TbBiV2W2O12 [Pc] by r²SCAN+U => phonon mean free path at 50% cumulative lattice thermal conductivity at 300 K (BTE, r2SCAN+U) 48.9 nm, 4-phonon to total scattering rate ratio τ_4ph⁻¹/τ_tot⁻¹ for heat-carrying modes (phonon BTE, r2SCAN+U, 300 K) 5.4 %
CuCd2Se2I [P3m1], temperature: 300 by Boltzmann equation in PET-MAD, on a structure that the potential relaxed and DFT didn't => MLIP-BTE fraction of phonon thermal conductivity arising from intermode tunneling at 300 K 4.40 %, MLIP-BTE ratio of four-phonon to total scattering for heat-conducting modes at T = 300 K 28.5 %, phonon mean-free-path at a normalised accumulated thermal conductivity of 0.5 at 300 K (Peierls–Boltzmann equation, ML interatomic potential) 54.4 nm, phonon thermal conductivity along a at 300 K from the BTE with MLIP force constants 2.49 W/m·K, κ_lat along the b axis at 300 K from the phonon Boltzmann equation with a machine-learned potential 2.49 W/m·K, κ_ph ∥ c (300 K, BTE, ML potential) 1.93 W/m·K
AlCs₃Sb₂ [P2₁/c], (011) slab by r²SCAN+rVV10 => surface energy γ 0.24 J/m2
DyNaS₂ [R-3m] by r²SCAN+rVV10 (remark: 4f levels left out) => calculated Kane energy E_P of the lowest direct interband transition 2.52 eV